First-principles data

optB88-vdW//rev-vdW-DF2 gives the reaction Ru(EtCp)2(g) + 14 O2(g) → Ru(s) + 14 CO2(g) + 9 H2(g) (remark: this method missed its lab check, putting depositions too far uphill) a reaction energy from total electronic energies of -54.68 eV, a Gibbs free energy of reaction at 200 °C and 1 bar partial pressure of each gas of -60.26 eV, a Gibbs free energy of reaction at 300 °C and 1 bar partial pressure of each gas of -61.16 eV and a Gibbs free energy of reaction at 400 °C and 1 bar partial pressure of each gas of -62.09 eV. rev-vdW-DF2 gives the reaction 1/2 [Al(N(CH3)2)3]2(g) + IrCp(CO)2(g) → IrAl(s) + CpH(g) + 3 CH3NCH2(g) + 2 CO(g) + H2(g) (remark: this method missed its lab check, putting depositions too far uphill) a reaction energy from total electronic energies of 4.61 eV, a Gibbs free energy of reaction at 200 °C and 1 bar partial pressure of each gas of -0.04 eV, a Gibbs free energy of reaction at 300 °C and 1 bar partial pressure of each gas of -0.88 eV and a Gibbs free energy of reaction at 400 °C and 1 bar partial pressure of each gas of -1.72 eV. rev-vdW-DF2 predicts that the reaction MoI4(g) → Mo(s) + 4 I(g) (remark: this method missed its lab check, putting depositions too far uphill) has a reaction energy from total electronic energies of 5.45 eV, a Gibbs free energy of reaction at 200 °C and 1 bar partial pressure of each gas of 4.10 eV, a Gibbs free energy of reaction at 300 °C and 1 bar partial pressure of each gas of 3.81 eV and a Gibbs free energy of reaction at 400 °C and 1 bar partial pressure of each gas of 3.53 eV. RPBE//rev-vdW-DF2 gives the reaction Nb(CH3)3Cl2(g) + 3 SiH3N(CH3)2(g) → NbSi2(s) + 3 CH3NCH2(g) + SiCl2(g) + 9/2 H2(g) + 3 CH4(g) (remark: this method missed its lab check, putting depositions too far uphill) a reaction energy from total electronic energies of 0.43 eV, a Gibbs free energy of reaction at 200 °C and 1 bar partial pressure of each gas of -4.31 eV, a Gibbs free energy of reaction at 300 °C and 1 bar partial pressure of each gas of -5.19 eV and a Gibbs free energy of reaction at 400 °C and 1 bar partial pressure of each gas of -6.06 eV.